SevenNet-l3i5+D3(BJ) (machine-learned potential) run on Bi1 S1 Sb1 Se1 Te1, ultrathin sheet (remark: doubtful: the cell and its end members may not have kept one structure) finished: E_mix (reference: BiSbSe₂Te and BiSbS₂Te sheets of the same type) = 0.101 meV per atom